Calculated properties

r2SCAN+D4 predicts that Mg2GaBiO6 in R3 (-3% biaxial strain in the (10-10) plane) has a calculated minimum vertical band gap of 2.095 eV. HSE06 gives CrMnAl in #107 a calculated band-gap energy of 0.0 eV. MEAM (force field) predicts that CSi3 in P-6m2 (+2.25% biaxial strain in the (0001) plane, other dimensions held) has a strain energy E_s of 19.97 meV/atom and a mean in-plane stress (negative in compression) of 9.091 GPa. AM05 predicts that hexagonal MnCoGe in #194 (+2.4% biaxial strain in the (10-10) plane, other dimensions held) has a magnetization M of 1.2 μB/atom. Measurements on unstrained MnCoGe (Ni2In type, P63/mmc) find a saturation moment per atom of 0.92 μB (approximate).